Simulation summary

Crystal & System & Method & Remark & log10 of the uptake selectivity for Ru(0001) over Si₃N₄ (ratio of rates) at 150 °C & log10 of the uptake selectivity for Ru(0001) over Si₃N₄ (ratio of rates) at 250 °C & log10 of the uptake selectivity for Ru(0001) over Si₃N₄ (ratio of rates) at 350 °C \\
\hline
bare Ru(0001) versus amorphous Si3N4 with 4.3 NH2 and 4.3 NH per nm² & initial uptake of bis(ethylcyclopentadienyl)ruthenium after the inhibitor 1,3-dimethylimidazol-2-ylidene (100 Pa; a layer with a one-molecule gap in each cell wherever it stays), precursor at 10 Pa & transition-state theory on rev-vdW-DF2//r2SCAN+rVV10 (no better than guessing on published processes) & this method missed its lab check on sticking probabilities; first steps on ideal surfaces, not a film's selectivity; one patch of a glass that a learned potential made; the slab has a lower form; this approach missed its lab check on selectivity; uptake on Ru(0001) is rough; uptake on Si3N4 is rough & 17.2 & 13.9 & 11.6 \\